Simulation summary

r²SCAN run on MgGa2GeN4 (Pmn2_1, no. 31), (210) slab finished: surface energy γ = 1.89 J/m²
r²SCAN run on Ba6PtAg (C2, no. 5), (001) slab finished: surface energy γ = 0.22 J/m²
r²SCAN run on Sr3Sn5 (Cmcm, no. 63), (110) slab finished: surface energy γ = 0.51 J/m²
r²SCAN run on Rb4HfO4 (P-1, no. 2), (10-1) slab finished: surface energy γ = 0.31 J/m²
r2SCAN+rVV10 run on PdInSn2 (Cmce, no. 64), (301) slab finished: surface energy γ = 0.86 J/m²
r²SCAN run on Ti6C3O2 (C2/m), (001) surface finished: surface energy γ = 1.95 J/m²
r2SCAN+rVV10 run on Ca3Se2S (Cc, no. 9), (33-1) slab finished: surface energy γ = 0.61 J/m²
r²SCAN run on CaCu2O2 (I4_1/amd, no. 141), (100) slab finished: surface energy γ = 0.76 J/m²
r²SCAN run on Ti2SiN (P6_3/mmc, no. 194), (10-11) slab finished: surface energy γ = 1.93 J/m²
r²SCAN run on BaAl2Ti2O8 (P-3), (0001) surface finished: surface energy γ = 0.60 J/m²
r²SCAN run on Tb4N3 (I4/mmm, no. 139), (101) slab finished: surface energy γ = 1.35 J/m²
GGA-PBEsol run on Ta2Ru (I4/mmm, no. 139), (116) slab finished: surface energy γ = 2.88 J/m²
r²SCAN run on NbNi5Cu2 (I4/mmm, no. 139), (112) slab, non-spin-polarized finished: surface energy γ = 2.39 J/m²
r²SCAN run on YMn2O6 (P-31m), (20-21) surface finished: surface energy γ = 0.74 J/m²
r²SCAN run on Fe2Co2Al (R-3m), (11-20) surface finished: surface energy γ = 2.44 J/m²
r²SCAN run on Sc2InSn3 (I4_1/amd, no. 141), (114) slab finished: surface energy γ = 0.89 J/m²
GGA-PBEsol run on Sr2Cu2In (Immm, no. 71), (013) slab finished: surface energy γ = 0.75 J/m²
r²SCAN run on silicon monotelluride (SiTe) (Pnma, no. 62), (100) slab finished: surface energy γ = 0.10 J/m²
r2SCAN+D4 run on ordered Bi2Te2.5S0.5 (Cm, no. 8), (40-1) slab finished: surface energy γ = 0.30 J/m²
r²SCAN run on V2SiO5 (I4_1/amd, no. 141), (102) slab (remark: may be polar) finished: surface energy γ = 1.65 J/m²
r²SCAN run on AgRuO4 (I41/a), (112) surface finished: surface energy γ = 0.30 J/m²
r2SCAN+rVV10 run on rock-salt ZrN (Fm-3m), (100) surface finished: surface energy γ = 1.88 J/m²
r²SCAN run on Ni3RuSi2 (P2_1/m, no. 11), (210) slab, non-spin-polarized finished: surface energy γ = 1.99 J/m²
r²SCAN run on MgPt7 (Fm-3m, no. 225), (331) slab finished: surface energy γ = 1.89 J/m²